| compound | case | functional | remark | result |
|---|---|---|---|---|
| heavily Ge-doped diamond (Fd-3m, doping concentration 2.8 × 10²¹ cm⁻³, 1.56% of C lattice sites) | neutral dopants arranged periodically, fixed undoped r2SCAN cell, without spin-orbit interaction | TASK on r2SCAN geometries | not checked against measurements | M_rms·V_cell for dopant scattering of electrons (q = 0.88 Å⁻¹, states 0.00 eV from Ec) 17 eV Å³ |
| sulfur-doped c-BN (F-43m) (S on 1.56% of N sites, 1.3×10²¹ S atoms per cm³) | neutral dopants arranged periodically, fixed undoped r2SCAN cell, without spin-orbit interaction | HSE06 on r2SCAN geometries | not checked against measurements | M_rms·V_cell for dopant scattering of electrons (q = 1.74 Å⁻¹, states 0.00 eV from Ec) 14 eV Å³ |
| Si (Fd-3m) doped with 1.56 at.% substitutional Mn (7.7×10²⁰ cm⁻³) | periodic dopant array, charge state q = 0, cell fixed to the undoped r2SCAN lattice, local symmetry -43m, no SOC | r²SCAN | not checked against measurements | M_rms·V_cell for dopant scattering of electrons (q = 0.58 Å⁻¹, states 0.04 eV from Ec) 21 eV Å³ |